BaCuPdF$_6$ (C2, monoclinic)
functional: r²SCAN
effective electron mass at 2° to the [101] direction: 13 m_0

CaGa$_2$Se$_2$S$_2$ (Cccm, orthorhombic)
functional: r²SCAN
m$_e$*: 0.45 m_0

Ba$_2$Sc$_2$Sb$_2$S (I4/mmm, tetragonal)
functional: r2SCAN+rVV10
average Ba Bader charge: 1.18 e
average Sc Bader charge: 1.53 e
average Sb Bader charge: -1.88 e
average S Bader charge: -1.66 e

AgGe$_2$AsS$_6$ (C2/c, monoclinic)
functional: r2SCAN shifted to the HSE06 gap
n(0): 2.75
electronic dielectric constant: 7.58
n(589 nm): 3.11
long-wavelength Δn: 0.357
birefringence Δn at 589 nm: 0.508
threshold energy for direct absorption of 1 per micrometer: 2.28 eV

Y$_6$BiSb$_3$Se$_2$ (C2/m, monoclinic), 121Sb Mössbauer spectrum
functional: r2SCAN+rVV10
site-averaged isomer shift δ$_{IS}$ (rel. to InSb): 1.64 mm/s

SrPd$_3$AgIn (P-6m2, hexagonal)
functional: r²SCAN
C$_{abs}$/V of a small sphere in water (400–700 nm): 22 μm²/μm³
C$_{abs}$/V of a small sphere in water (700–1350 nm): 5.7 μm²/μm³

La2Ni5B4 (C2/m)
functional: r²SCAN
density of states at the Fermi level: 0.42 per eV per atom

Fe$_2$Ga$_9$ (P2$_1$/c, monoclinic)
functional: r²SCAN
Fe 3d PDOS per atom integrated over occupied states: 7.0
normalized first moment of the occupied Fe 3d projected density of states about E$_F$: -2.01 eV
Ga 4s PDOS per atom integrated over occupied states: 1.1
normalized first moment of the occupied Ga 4s projected density of states about E$_F$: -6.08 eV
Ga 4p PDOS per atom integrated over occupied states: 2.0
normalized first moment of the occupied Ga 4p projected density of states about E$_F$: -4.15 eV